formula & system & method & remark & ν̃_harm of the band's lowest-wavenumber component [cm-1] & highest harmonic frequency in the band [cm-1] & harmonic infrared absorption frequency for surface-normal polarisation [cm-1] & harmonic frequency ω as probed by a surface-parallel IR field [cm-1] \\
\hline
bare (110) facet of InAs & band of the umbrella of CH3 bonded to Si (3 modes per cell) at the reacting site after the step SiMe3(NMe2) → SiMe3* + NMe2*, 1.6 nm² per periodic cell & r2SCAN+rVV10 & the product may have lower forms & 1238 & 1260 & 1250 & 1242 \\